Computed values

r2SCAN meta-GGA gives TaNb2WTe8 (space group Imm2) a density of states within about 0.4 eV of the Fermi level of 0.599 states/eV per atom.
r²SCAN+D3(BJ) predicts that AgHg2GaSe4 (space group #121) (remark: doubtful: the gap is so narrow that the bands may be crossed or inverted) has a calculated band gap of 0.09 eV.
DD-RSH-CAM gives a neutral arsenic vacancy in BaCa2As2O8 (space group #148) (26-atom cell) (remark: doubtful: the cell, or its vacuum, may be too small for this result) a calculated widest gap near the Fermi level of 5.894 eV, a calculated gap between filled and empty levels of 5.894 eV and a largest spin moment on one atom of 0.683 μB.
r2SCAN meta-GGA predicts that Ca2MgAg4Al3 (space group #115) has a lattice constant a of 4.398 Å and a lattice constant c of 11.04 Å.
r2SCAN meta-GGA predicts that a neutral Ni vacancy in Ta2Pd9Ni (space group P4/mmm) (48-atom cell) has a mean outward shift of the defect site's first shell of neighbours of 0.007 Å and a largest shift of a host atom of 0.070 Å.
r2SCAN meta-GGA predicts that NiAgCu2 (space group R3m) has a density of states within about 0.2 eV of the Fermi level of 0.521 states/eV per atom.
optPBE-vdW gives substitutional tellurium on the sulfur site in GeS2 (space group #137) (1 in 16) a calculated gap between filled and empty levels of 0.193 eV.
DFT-LDA gives ordered BaSe0.5Te0.5 (11-20) (space group #166) (19.0 Å film) a calculated smallest direct gap of 1.400 eV.
HSE06 hybrid DFT predicts that the (110) surface of TiRh8 (space group I4/mmm) (22.8 Å film) has a work function of 4.80 eV.
r2SCAN meta-GGA gives a neutral oxygen vacancy (site 3 of 4) in Mg3Zn4O7 (space group #44) (28-atom cell, from the pure elements) a formation energy of 4.66 eV.
HSE06 hybrid DFT predicts that Zr substituting for Ti (13-fold site) in Ti4In2C (space group I41/amd) (1 in 16) has a substitution energy of -0.20 eV.
r2SCAN meta-GGA predicts that substitutional selenium on the chlorine site (2-fold site) in tetragonal CsSrCl3 (1 in 18) has a net spin moment of the cell of 1 μB and a largest spin moment on one atom of 0.746 μB.
PET-OMat-S (machine-learned potential) gives TaFeB4 (space group #191) a shear modulus (Hill average) of 184.3 GPa, a Young's modulus (Hill average) of 449.9 GPa, an elastic constant C11 of 620.5 GPa, an elastic constant C12 of 130.1 GPa, an elastic constant C13 of 152.9 GPa and an elastic constant C33 of 365.0 GPa.
DFT (PBEsol) predicts that substitutional gold on the silver site in stannite-type Ag2ZnSnS4 (1 in 8) has a substitution energy of 0.52 eV.
DFT (PBEsol) gives the (100) surface of RbSnCl3 (space group P21/m) (16.5 Å film) an electron affinity of 2.82 eV.
rev-vdW-DF2 gives a neutral H interstitial in BaPdRhGe2 (space group I-4m2) (25-atom cell, from the pure elements) (remark: doubtful: it includes the strain energy of another functional's geometry) a formation energy of 0.45 eV.
r2SCAN meta-GGA predicts that a neutral iron vacancy (8-fold site) in FeCoAl (space group #156) (36-atom cell) (remark: doubtful) has a net spin moment of the cell of 40.48 μB.
r²SCAN+SOC gives a neutral scandium vacancy (site 7 of 7) in ordered Sc7Hf0.5Ti0.5 (space group #38) (32-atom cell) a density of states within about 0.4 eV of the Fermi level of 1.560 states/eV per atom.
PBEsol+D3(BJ) predicts that ordered Mg0.5Zn0.5O (100) (space group #115) (8.1 Å film) has an ionization potential of 5.53 eV.
HSE06 hybrid DFT predicts that Ag2TeI4 (100) (space group #87) (16.0 Å film) has a calculated smallest direct gap of 2.021 eV.
r²SCAN+D3(BJ)-ATM gives substitutional bismuth on the tin site in MgSc6SnN8 (space group #111) (1 in 4) a calculated widest gap near the Fermi level of 1.170 eV and a calculated gap between filled and empty levels of 0.376 eV.
mTASK predicts that a 2D sheet of InSe3 (space group #1) (1 layer) has a calculated band gap of 2.02 eV.
r2SCAN meta-GGA predicts that substitutional gallium on the boron site (3-fold site) in TaMn2B4 (space group #71) (1 in 20) (remark: doubtful) has a substitution energy of 4.16 eV.
mBEEF gives substitutional rhenium on the silver site in chalcopyrite AgInTe2 (1 in 10) (remark: doubtful: the moment doesn't fit the electron count, so bands are partly filled on this k-mesh) a net spin moment of the cell of 1.751 μB and a largest spin moment on one atom of 0.993 μB.
HSE06 hybrid DFT gives Mg4Zn4Te3Se5 (space group P1) a density of 4.368 g/cm³, a mean distance to the nearest neighbour of 2.538 Å, a lattice constant a of 6.957 Å, a lattice constant b of 7.308 Å, a lattice constant c of 8.498 Å and a mean distance from Te to its 4 nearest neighbours of 2.708 Å.
HISS predicts that the (100) surface of InAl4P5 (space group I-4) (4.4 Å film) has an ionization potential of 6.33 eV.
MACE-MPA-0 (machine-learned potential) predicts that Ti3VFe4 (110) (space group #123) (10.2 Å film) has a surface energy of 2.36 J/m2.
SOGGA predicts that the (100) surface of Fr2TaOCl5 (space group I4mm) (10.6 Å film) (remark: doubtful: it includes the strain energy of another functional's geometry) has a surface energy of 0.08 J/m2.
DFT (PBEsol) predicts that the (11-20) surface of Pt2NiCu5 (space group R3m) (6.6 Å film) has a surface energy of 2.09 J/m2.
HSE06 hybrid DFT predicts that W substituting for Mo in Sn2Mo2S7Te (space group Cm) (1 in 6) has a density of states within about 0.4 eV of the Fermi level of 0.205 states/eV per atom.
DFT (PBEsol) predicts that Ge2Te3 (space group R-3m) has a lattice constant a of 3.977 Å, a lattice constant c of 28.61 Å, a density of 6.713 g/cm³, a mean distance to the nearest neighbour of 2.824 Å and a shortest distance between two atoms of 2.794 Å.
optB86b-vdW gives the (100) surface of WFe2Ni (space group I-4m2) (5.4 Å film) a density of states within about 0.2 eV of the Fermi level of 1.224 states/eV per atom, a spin polarisation near the Fermi level of -24.00 % and a largest spin moment on one atom of 2.643 μB.